{"compound": "Cu2CdSiS4", "space_group": "Pmn21", "system": "+0.75% uniaxial strain along [010]", "method": "DFT (PBEsol)", "remark": "doubtful", "ε∞ (isotropic average)": 7.821, "static refractive index n(0) averaged over directions": 2.797}
{"compound": "ilmenite-type sodium niobium oxide", "space_group": "R-3, No. 148", "method": "r2SCAN meta-GGA", "remark": "without LO-TO splitting", "highest Γ-point phonon frequency [cm-1]": 795}
{"compound": "IrMo2", "space_group": "P-6m2, No. 187", "method": "r2SCAN meta-GGA", "atomic volume [Å³/atom]": 15.1}
{"compound": "GaInAsSb", "space_group": "Pmm2, No. 25", "system": "ε_[100] = -3%, uniaxial", "method": "r2SCAN meta-GGA", "atomic volume [Å³/atom]": 28.2}
{"compound": "Bi3Y3La3Te2Se", "space_group": "Cm, No. 8", "system": "at 1 GPa", "method": "HSE06 hybrid DFT", "near-Fermi-level density of states (DOS, window half-width ≈ 0.4 eV) [states/eV per atom]": 0.383}
{"compound": "In2AlPd9", "space_group": "Immm, No. 71", "method": "PET-MAD-S 1.6 (machine-learned potential)", "formation energy from the elements [eV atom⁻¹]": -0.55}
{"compound": "ZnKAs", "space_group": "P63/mmc, No. 194", "method": "DFT (PBEsol)", "theoretical minimum direct band gap [eV]": 0.416}
{"compound": "Sr2AlNbO6", "space_group": "Fm-3m", "system": "+4.5% uniaxial strain along [111], other dimensions held", "method": "r2SCAN meta-GGA", "theoretical band gap [eV]": 3.30}
{"compound": "SrSc2S2Se2", "space_group": "Cccm", "method": "DFT (PBEsol)", "formation energy from the elements [eV atom⁻¹]": -1.75}
{"compound": "ε-SnCu3", "space_group": "Pmmn, No. 59", "system": "biaxial ε∥ = +0.8%, (001) plane", "method": "r2SCAN-L", "near-Fermi-level density of states (DOS, window half-width ≈ 0.2 eV) [states/eV per atom]": 0.265}
{"compound": "WCrCl2F4", "space_group": "C2/m, No. 12", "method": "r2SCAN meta-GGA", "net magnetic moment μ [μB per atom]": 0.21}
{"compound": "Hf2SiO", "space_group": "P63/mmc", "method": "PET-OMat-S (machine-learned potential)", "atomic volume [Å³/atom]": 14.7}